[HSE] Hg3Re2O8S2 (space group C2/c): ΔE_f = -1.1 eV atom⁻¹
[r²SCAN+rVV10] HI2K (space group #140): mass per unit volume = 3.67 g/cc, E_compound − E_competing phases = 11 meV atom⁻¹, cohesive energy of the solid = 2.39 eV atom⁻¹